{"formula": "Y₅O₄", "sg": "No. 194", "xc": "DFT-r2SCAN", "ΔE_f [eV/atom]": -2.79}
{"formula": "Ag₂Pt₃Hf", "sg": "No. 99", "xc": "DFT-r2SCAN", "bulk modulus B [GPa]": 178}
{"formula": "La16MnIr7O48", "sg": "P-1", "xc": "DFT-r2SCAN", "modulus of rigidity (G) [GPa]": 37, "elastic modulus (E) [GPa]": 95}
{"formula": "VTiC₂", "sg": "No. 166", "xc": "r²SCAN+rVV10", "crystal density [g cm⁻³]": 5.41, "energy above the convex hull of competing phases [meV atom⁻¹]": 19, "atomization energy per atom [eV/atom]": 7.12, "electronic DOS g(E_F) [per eV per atom]": 0.39}
{"formula": "CuPd₂Er₅", "sg": "No. 140", "xc": "DFT-r2SCAN", "crystal density [g cm⁻³]": 9.81, "electronic DOS g(E_F) [per eV per atom]": 0.958}
{"formula": "Be₂MgCaTe₄", "sg": "No. 82", "xc": "r²SCAN+rVV10", "bulk modulus B [GPa]": 39}
{"formula": "CaTiN2", "sg": "Pmc21", "xc": "DFT-PBEsol", "total magnetic moment per atom [μB per atom]": 0.00}
{"formula": "ZnLiGe₃N₅", "sg": "No. 4", "xc": "DFT-HSE06", "theoretical lowest direct bandgap [eV]": 3.41, "theoretical E_g (with SOC) [eV]": 3.36}
{"formula": "GaNaGe₂Se₆", "sg": "No. 9", "xc": "r²SCAN+rVV10", "crystal density [g cm⁻³]": 4.36, "energy above the convex hull of competing phases [meV atom⁻¹]": -5, "atomization energy per atom [eV/atom]": 3.45}
{"formula": "Sb₈Te", "sg": "No. 12", "xc": "r²SCAN+rVV10", "atomic volume [Å^3/atom]": 31.3}
{"formula": "Zn2AuRe2SbO14", "sg": "P-31c", "xc": "r²SCAN+rVV10", "ΔE_f [eV/atom]": -1.38}
{"formula": "Au₁₁PdZr₃₃C₃₀", "sg": "No. 147", "xc": "DFT-r2SCAN", "ΔE_f [eV/atom]": -0.85}
{"formula": "Hf3TaFe8", "sg": "P3m1", "xc": "DFT-r2SCAN", "atomic volume [Å^3/atom]": 14.2}
{"formula": "Zn7BeTeSe7", "sg": "R3m", "xc": "DFT-HSE06", "theoretical band gap [eV]": 2.29}
{"formula": "Ho3Cu2Si4", "sg": "P-62m", "xc": "DFT-r2SCAN", "atomic volume [Å^3/atom]": 18.4}
{"formula": "copper sulphate (CuSO₄)", "sg": "No. 62", "xc": "r²SCAN+rVV10", "maximum atomic magnetic moment μ_max [μB]": 0.71, "saturation magnetization [T]": 0.00, "min(E_non-FM) − E_FM [meV per magnetic atom]": -12, "measured": "ordered moment = 0.8 μB (CuSO4 type, for Cu, neutron diffraction)"}
{"formula": "SnInRhZr₇", "sg": "No. 123", "xc": "DFT-PBEsol", "modulus of rigidity (G) [GPa]": 41, "elastic modulus (E) [GPa]": 110}
{"formula": "Ge₅O₂₅As₆", "sg": "No. 148", "xc": "r²SCAN+rVV10", "conduction-band density of states effective mass [m0]": 0.48, "m*_DOS,h [m0]": 6.41, "minimum CB to CB+1 separation ΔE_min around the CBM [eV]": 1.62, "effective electron mass m_n* in the direction of lowest mass [m0]": 0.47, "effective electron mass m_n* in the direction of largest mass [m0]": 0.52, "energy separation between the CBM and the opposite-spin conduction band edge [eV]": 0.00}
{"formula": "V₆Fe₅MgO₂₄", "sg": "No. 2", "xc": "r²SCAN+U", "crystal density [g cm⁻³]": 3.85, "energy above the convex hull of competing phases [meV atom⁻¹]": 32}
{"formula": "PdSe₂O₆", "sg": "No. 14", "xc": "r²SCAN+rVV10", "theoretical lowest direct bandgap [eV]": 1.85}
{"formula": "Cu2ZnO2", "sg": "P3121", "xc": "DFT-r2SCAN", "total magnetic moment per atom [μB per atom]": 0.00}
{"formula": "Li2Al2Ta2O9", "sg": "P-3c1", "xc": "DFT-r2SCAN", "atomic volume [Å^3/atom]": 10.1}
{"formula": "Mg3Pt6Ga2Bi", "sg": "I4/mmm", "xc": "DFT-r2SCAN", "atomic volume [Å^3/atom]": 16.7}
{"formula": "cadmium silicon phosphide (CdSiP₂)", "sg": "No. 122", "xc": "G0W0 with spin-orbit coupling", "theoretical band gap [eV]": 2.12, "measured": "band gap = 2.2 eV"}
{"formula": "Nb₂Zr₂Si₄Sb₂SeS", "sg": "No. 99", "xc": "DFT-r2SCAN", "bulk modulus B [GPa]": 130}
{"formula": "nickel dioxide (NiO₂)", "sg": "No. 58", "xc": "DFT-HSE06", "theoretical band gap [eV]": 0.61}
{"formula": "indium vanadate (InVO₄)", "sg": "No. 141", "xc": "DFT-HSE06", "theoretical band gap [eV]": 4.16}
{"formula": "Li5SbTe", "sg": "P4/mmm", "case": "(201) surface", "xc": "r²SCAN+rVV10", "γ_surf [J/m^2]": 0.54}
{"formula": "Zr₂BiO₂", "sg": "No. 139", "xc": "DFT-r2SCAN", "Wulff shape elongation": 1, "flatness of the equilibrium crystal shape": 1.33, "percentage of total facet area from the dominant form in the equilibrium morphology [%]": 42, "weighted surface energy of the Wulff shape [J/m^2]": 1.00, "formation energy ΔE_f for a 5 nm crystallite [eV/atom]": -2.239, "sphericity of the equilibrium crystal shape": 0.94}
{"formula": "In₃Pt₂RuLa₃", "sg": "No. 62", "xc": "DFT-r2SCAN", "bulk modulus B [GPa]": 92}
{"formula": "BaSn(BO3)2", "sg": "R-3", "xc": "DFT-HSE06", "HSE06 conduction-band complexity factor": 1.1, "m_e* (HSE06, lightest direction) [m0]": 0.54, "maximum eigenvalue of the electron effective mass tensor at the HSE06 level [m0]": 1.36, "minimum same-k energy spacing from the lowest conduction band to the next near the conduction band minimum in HSE06 [eV]": 2.14, "assured Fermi surface complexity factor for electrons from HSE06": 1.1, "assured electron DOS mass m_de calculated with the HSE06 hybrid functional [m0]": 0.70}
{"formula": "rock-salt hafnium monocarbide", "case": "(100) face, slab: large", "xc": "RPBE", "E_ads(H) from RPBE [eV]": -0.39}